Simulation summary

Crystal & System & Theory & Remark & Result \\
\hline
F-terminated Si(100)-(2×1) (one F per dimer atom) & etch step (*Si)2(*SiF)SiF + HF(g) → (*Si)(*SiF)SiF2 + *SiH (HF breaking the Si-Si back bond; biaxially strained by +2%), supercell cross-section 1.23 nm² & HSE06-D3(BJ)//r2SCAN+rVV10 with a ωB97M-V cluster correction & not checked against measurements & adsorption energy before reaction (negative if bound) -0.36 eV; reaction energy (from the separated reactants to the product) -0.88 eV \\
a-SiO2 at a surface coverage of 4.1 OH/nm² & reaction O-H* + GaMe3 → O-GaMe2* + CH4 (first ligand exchange), slab area 1.45 nm² per cell & r2SCAN+rVV10 & not checked against measurements; one patch of a glass that a learned potential made & adsorption energy before reaction (negative if bound) -0.81 eV; reaction energy (from the separated reactants to the separated products) -1.68 eV; reaction energy (from the separated reactants to the separated products, at the best site found) -1.82 eV; reaction energy (from the separated reactants to the adsorbed products, before desorption) -1.80 eV; desorption energy of the gaseous product 0.11 eV \\
Cl-covered Si(001)-2×1 & reaction P(SiH3)3(g) + Cl* → P(SiH3)2* + SiH3Cl(g) (exchange with a surface group; the two bonds swap partners) at a surface Ge atom next to Si, 2.36 nm² cell & ωB97M-V//r2SCAN+rVV10 with a CCSD(T) cluster correction & not checked against measurements & adsorption energy before reaction (negative if bound) -0.39 eV; reaction energy (from the separated reactants to the separated products) -0.48 eV; reaction energy (from the separated reactants to the adsorbed products, before desorption) -0.34 eV \\
H/Ge(001)-(2×1) & reaction Si2H6(g) + H* → SiH3* + SiH4(g) (exchange with a surface group; the two bonds swap partners) at a surface Ge atom, periodic surface cell, 2.56 nm² & rev-vdW-DF2//r2SCAN+rVV10 & not checked against measurements & adsorption energy before reaction (negative if bound) -0.34 eV; reaction energy (from the separated reactants to the separated products) -0.44 eV; reaction energy (from the separated reactants to the adsorbed products, before desorption) -0.61 eV; desorption energy of the gaseous product 0.17 eV \\